DFT results

dissociation of adsorbed Al(N(CH3)2)2I into adsorbed Al(N(CH3)2)2 and I on Al-terminated Al3Ta(110) / RPBE//rev-vdW-DF2 (remark: this method puts whole depositions too far uphill) / reaction energy (each species adsorbed separately) 0.21 eV
CCCCC* → CCCC* + C* on Al-terminated Al3Ti(110) / RPBE//rev-vdW-DF2 (remark: not checked against measurements) / reaction energy (each species adsorbed separately) 0.87 eV
elementary step *MoF6 + *AlH2 → *MoF5 + *AlH2F on the Mo(110) surface / r2SCAN+rVV10//rev-vdW-DF2 (remark: this method puts whole depositions too far uphill; an adsorbed state has a lower form, perhaps behind a barrier) / reaction energy (each species adsorbed separately) -2.71 eV
reaction Rh(Cp)* + O* → Rh(cyclo[CCHCHCHCH])* + OH* on Rh(211) / r2SCAN+rVV10//rev-vdW-DF2 (remark: this method puts whole depositions too far uphill; the slab's lower magnetic state isn't used) / reaction energy (each species adsorbed separately) -0.03 eV
H atom transfer from adsorbed SiHOH to the Si-terminated (112) surface of tetragonal MoSi2, leaving SiOH* / RPBE//rev-vdW-DF2 (remark: not checked against measurements; the surface itself rearranges) / reaction energy (each species adsorbed separately) -0.20 eV
the reaction CH3CH2OH* + Br* → CH3CH2O* + HBr* on W(110) / rev-vdW-DF2 (remark: not checked against measurements) / reaction energy (each species adsorbed separately) 0.98 eV
formation of CH2* and NH2* from CH2NH2* on (021)-oriented C49-TiSi2 with silicon termination (axis convention a < c < b) / optB88-vdW//rev-vdW-DF2 (remark: not checked against measurements) / reaction energy (each species adsorbed separately) -0.82 eV
Cu (111), bare, reaction tBuCOOH → C5H9O2* + H* (by C-H scission; tBuCOOH = pivalic acid), 0.88 nm² cell / optB88-vdW//r2SCAN+rVV10 (remark: not checked against measurements) / reaction energy (from the separated reactants to the adsorbed products, with the surface annealed) 0.41 eV
the reaction SiI3OC(CH3)(CHC(CH3)(O))* → SiI2OC(CH3)(CHC(CH3)(O))* + I* on Si-terminated IrSi(011) (axes b < a < c) / RPBE//rev-vdW-DF2 (remark: not checked against measurements; a lower, chelated state may have been missed) / reaction energy (each species adsorbed separately) -1.59 eV
splitting of adsorbed cyclo[CH(SiH3)CHCHCHCH] into surface-bound Cp and SiH3 fragments on the PtSi(011) slab terminated by silicon (cell edges b < a < c) / rev-vdW-DF2 (remark: not checked against measurements) / reaction energy (each species adsorbed separately) -0.09 eV
formation of SiH* and hfac* from SiHOC(CF3)(CHC(CF3)(O))* on the (111) facet of Ir, hfac: hexafluoroacetylacetonate / r2SCAN+rVV10//rev-vdW-DF2 (remark: not checked against measurements) / reaction energy (each species adsorbed separately) 0.23 eV
surface dissociation step AlHBr2* + * → AlBr2* + H* on Al/Sc-terminated Al3Sc(111) / r2SCAN+rVV10//rev-vdW-DF2 (remark: this method puts whole depositions too far uphill) / reaction energy (each species adsorbed separately) -0.36 eV